First-principles data

Ru6Al5Si [Cmmm] was studied in DFT (r2SCAN), where its ε′(633 nm) equals -1.8 and its ε″(633 nm) equals 2.9.